First-principles data

With r2SCAN+rVV10, we obtain for the reaction Si-C + H2O → Si-OH + H-C of one molecule with one Si-C bond in a-SiCN:H (39 at.% H, Si36N22C28H54) (at one 1.9 Å bond picked as typical, with the attacked Si bonded to 1 N and 3 C, and the leaving C to 1 H and 3 Si at angles of 104°, 110° and 121° to the bond, in the product) (remark: the glass is a bond-switching model) a r(Si_attacked–C_leaving) of 2.69 Å, an internuclear distance r between the attacked silicon and the oxygen of the attacking molecule of 1.69 Å, a separation between the incoming molecule's O and the transferred H of 2.58 Å and a distance between the leaving C and the transferred H of 1.11 Å.